| crystal | symmetry | case | functional | remark | ω_max(Γ) [cm^-1] |
|---|---|---|---|---|---|
| orthorhombic ZnBa2O3 | Pnma, #62 | with the lattice vectors of Sr2ZnO3 | r2SCAN meta-GGA | without LO-TO splitting | 567 |